Computed values

triclinic Cd3Zn3S4Se2 (P1), neutral missing Cd atom (next to 2 S and 2 Se), 36-atom cell by DFT (PBEsol) (remark: doubtful: the moment doesn't fit the electron count, so bands are partly filled on this k-mesh) => net spin moment of the cell 0.736 μB, largest spin moment on one atom 0.157 μB
cubic scandium sesquioxide, H at the O position, 1 in 24 by DFT (PBEsol) => net spin moment of the cell 0.962 μB, largest spin moment on one atom 0.121 μB